solid Cd(C6H16N2)(hfac)2 (C6H16N2 has SMILES CCN(CC)CCN), molecular crystal, space group Pbca, 8 formula units per primitive cell, an ordered model of a disordered crystal by rev-vdW-DF2 -> density ρ 1.876 g/cm³, minimum cell length 11.090 Å, second-smallest lattice parameter, median(a, b, c) 14.888 Å, longest unit-cell edge 27.558 Å
gaseous InBr3(C2H4), name: tribromo(ethylene)indium by B2GP-PLYP-D3(BJ)//ωB97X-D3(BJ) (remark: not checked against measurements) -> AEA to a weakly bound anionic complex of fragments 2.01 eV, vertical detachment energy (VDE) of the anion as a loosely bound fragment complex 3.37 eV
aqueous oxidation of the Si-H bond of Si(SiH₃)₂F-H (a cluster model of silicon) by H₂O₂ with NH₃, +3 explicit H2O, [preassociated etchant] = 1 M, stepwise oxidation by ωB97M-V/SMD//B3LYP-D4 (remark: this method missed its lab check; probably too high, as this functional overestimates saddles with a long O-O bond) -> gas-phase electronic contribution to ΔG‡ at 25 °C 16.2 kJ mol⁻¹, continuum solvation correction ΔΔG_solv to the free-energy barrier at 25 °C -7.4 kJ mol⁻¹, ZPE part of the Gibbs barrier (25 °C) 3.6 kJ mol⁻¹, thermal enthalpy contribution to the Gibbs free energy of activation at 25 °C 0.3 kJ mol⁻¹, ΔG‡ − ΔH‡ at 25 °C (entropic term, −TΔS‡) 54.8 kJ mol⁻¹
a-In-Zn-O (cation ratio In:Zn = 1:5), O atom (neighbours Zn at 1.99 Å (which has 5 O), Zn at 2.00 Å (4 O), Zn at 2.01 Å (4 O), Zn at 2.03 Å (4 O)), sample 3, generated by quenching, no defect introduced, smeared by 1 eV, energy axis anchored to the peak position measured for ZnO by r²SCAN with half a core hole (remark: not checked against measurements; a learned potential made the glass) -> peak absorption cross section at the oxygen K edge (1st peak out of 2) 1.39 Mb, O K-edge XAS peak cross-section (peak 2 of 2) 0.52 Mb
reaction Rh(C2H4)2(acac)* → Rh(CH3C(O)CHC(CH2)O)(C2H4)2* + H* on Rh(211) precovered with 1.7 acac per nm², 1.78 nm² cell, acac: acetylacetonate by r²SCAN+rVV10//rev-vdW-DF2 (remark: the same calculation in rev-vdW-DF2 missed its lab check on clean surfaces' barriers; the slab's lower magnetic state isn't used) -> forward barrier Ea,fwd, referenced to the adsorbed reactant 0.70 eV
reaction AlH2(acac)* → AlH(acac)* + H* on Al/Ru-terminated RuAl(110), acac: acetylacetonate by harmonic transition-state theory on rev-vdW-DF2 (remark: this method missed its lab check on barriers) -> log10 kf(200 °C) in s⁻¹ 12.1, log10 kf(300 °C) in s⁻¹ 12.3, log10 kf(400 °C) in s⁻¹ 12.5, log10 of the reactive sticking probability at 300 °C 0.0
a Ge dangling bond (backed by two Ge and one Si) near the interface of SiO2 on relaxed Si0.25Ge0.75(001), 0.5 Å into the Si0.25Ge0.75 from interface 2, total charge 0, reaction: Ge• + HCl → Ge-Cl + H by LC-ωPBE (remark: one path at one site in one model; not checked against measurements) -> reaction energy 1.12 eV
indium phosphide (#216), ordered alloy with Sb substituting for 1 of 8 P atoms, charge-neutral In₈P₇Sb cell with F-43m symmetry, sheared on the (111) plane in the [11-2] direction, remaining stresses relaxed to zero by r2SCAN -> deformation energy (1.4% strain in shear) 0.4 meV/atom, deformation energy (3.5% strain in shear) 2.5 meV/atom, deformation energy (7% strain in shear) 9.7 meV/atom, deformation energy (10.5% strain in shear) 20.9 meV/atom, deformation energy (14% strain in shear) 35.6 meV/atom, deformation energy (17.5% strain in shear) 53.3 meV/atom
(100)-oriented Si₀.₅Ge₀.₅ with a 2×1 surface whose dimer atoms each carry one Cl, etch step (*Si)SiCl3 → *SiCl + SiCl2(g) (SiCl2 leaving; once the site has reacted with 2 Cl2), at the Si that loses its 2.06 Å and 2.46 Å bonds, starting from Cl at 2.05, 2.05, 2.06 Å and Si at 2.46 Å, 1.22 nm² surface cell by HSE06-D3(BJ)//r²SCAN+rVV10 (remark: includes the strain of a crowded layer; its k-points omit Γ, so the gap may be too wide; may include the relief of strain in an etched pit; one random arrangement of the alloy) -> theoretical electronic gap of the thin product slab (surface states included, no gas-phase products present) 2.03 eV, vacuum-aligned highest occupied level of the product slab, free of gaseous products -6.67 eV, vacuum-referenced energy of the slab's lowest unoccupied state after reaction and desorption of any volatile product -4.64 eV
initially bare TaN(100) in its cubic phase, after F-for-N substitution of 7.8 N per nm² at 3 F per N, reaction N(surface) + 3/2 F2(g) → 3 F(surface) + 1/2 N2(g), surface unit cell of 0.77 nm² by rev-vdW-DF2//r²SCAN+rVV10 (remark: not checked against measurements; a rebuilt layer, which a real surface needn't reach; r2SCAN+rVV10's magnetism here may be an artefact; the slab may be too thin; the starting surface has a lower form) -> average reaction energy from zero to this coverage -10.79 eV
Ni(CH2CHCH2)Cp adsorbed on Si-terminated NiSi2(111) precovered with 5.2 CH3 per nm², 1.15 nm² cell by r²SCAN+rVV10//rev-vdW-DF2 (remark: the same calculation in rev-vdW-DF2 missed its lab check on clean surfaces) -> ΔE_form vs. gas-phase CpNi(CH2CHCH2) -0.92 eV, coverage-induced change in adsorption energy from the clean surface (positive if weaker) 1.02 eV
glassy TiO₂, reaction Ti-O + CH3OH → Ti-OCH3 + H-O of one molecule with one Ti-O bond, site selected for a low-lying product state, Ti–O distance 1.93 Å, first shell of 5 O for the attacked Ti and 2 Ti for the leaving O, Ti–O–Ti = 155° by PBE0-D3(BJ) on r²SCAN+rVV10 geometries (remark: not checked against measurements; a learned potential made the glass; other bonds change too; the search is unsure in glasses with a metal; includes a lasting rearrangement of the glass) -> initial-state energy (molecule next to the bond) referenced to the free gas and the bare glass -0.22 eV
decomposition of Al(CH₃)₂Cl* to Al(CH₃)₂* + Cl* over Al/Sc-terminated Al₃Sc(111) in the presence of preadsorbed atomic iodine (5.2 atoms/nm²), 1.16 nm² surface supercell by RPBE//rev-vdW-DF2 (remark: the saddle has no imaginary mode on a rigid slab; any barrier to entering the layer is left out) -> apparent activation barrier, referenced to the gas-phase reactant 0.53 eV
bare CoSi2(111), ending in a Si-Co-Si trilayer, F atom (bonded to Mo, and to Si of the surface; one of 3 alike) of intact adsorbed MoF6, coverage 0.91 per nm² by RPBE ΔSCF on r²SCAN+rVV10 geometries (remark: not checked against measurements; partly dissociated, with a bond stretched by over 18%; at best metastable, as a reacted form is lower) -> F 1s BE shift (after adding the work function of the surface without adsorbates, reference: F attached to Mo in MoF₆ vapor) -2.21 eV
rearranged form of amorphous SiO2 with F, one impact of a neutral 25 eV Ar atom, incident along the normal, aimed at a point 0.1 Å from the highest atom, which is F, on a line that passes 0.10 Å from F 0.8 Å above the top and 1.02 Å from Si 0.4 Å below the top, slab at 0 K, at the moment of the greatest force on the projectile by r²SCAN molecular dynamics (remark: one trajectory, not a mean; a learned potential made the glass) -> force experienced by the projectile 32.0 eV/Å, internuclear distance between the projectile and the closest F atom 1.54 Å
NiSi(010) (clean surface, Pnma indexing, b = shortest axis), C atom (bonded to O and Cr, and to Si and Ni of the surface) of intact adsorbed Cr(CO)6, areal coverage of 0.89 per square nanometer by r²SCAN ΔSCF on r²SCAN+rVV10 geometries (remark: not checked against measurements; the thin slab distorts; the surface is metastable, as it has a lower form; at best metastable, as a reacted form is lower) -> C 1s CLS with the bare substrate's work function added, vs. gaseous Cr(CO)₆ (C site bonded to O and Cr) -4.49 eV, initial-state part of the C 1s shift (relative to C bonded to O and Cr in gaseous Cr(CO)6, after adding the adsorbate-free surface's work function) -0.85 eV, final-state (screening) part of the C 1s shift (relative to C bonded to O and Cr in gaseous Cr(CO)6, after adding the adsorbate-free surface's work function) -3.64 eV